DFT results

We ran hybrid DFT (HSE06) on AlAs (P42/mnm) (remark: doubtful: it includes the strain energy of another functional's geometry) and found that its formation energy is -0.57 eV per atom. Measurements on AlAs (F-43m) find a formation enthalpy of -27 kcal/mol.
We ran LAK on BeHg4STe4 (Imm2) (remark: doubtful: it includes the strain energy of another functional's geometry) and found that its formation energy is -0.05 eV per atom.
When ordered AlP0.5Sb0.5 (P3m1) (at 1 GPa) is calculated with PBE0, the calculated band gap Eg is 1.59 eV.
We ran G0W0+BSE on BaHfAs2O8 (C2/m) and found that its ground-state direct-exciton binding energy is 1.388 eV, its first bright exciton energy EX is 5.650 eV and its BSE refractive index at 589 nm is 1.754.
We ran AM05 on Pb3SnTe4 (C2/m) and found that its lowest q = 0 optical phonon frequency ν_opt (minus sign if imaginary) is 34.73 cm⁻¹.
When A15 Ta3Au (Pm-3n) is calculated with DFT-LDA, the average DOS within approximately ±0.2 eV of the Fermi level is 1.488 states/eV per atom.
When NbV3Ni4 (I4mm) is calculated with DFT (PBEsol), the formation energy is -0.15 eV per atom.
When LaRu2Si2B (P4/mmm) is calculated with BEEF-vdW, the formation energy is -0.64 eV per atom.